compound	space group	functional	mean atomic volume [Å3/atom]
ScGaIn<sub>6</sub>Al<sub>2</sub>N<sub>10</sub>	C2	HSE12s	14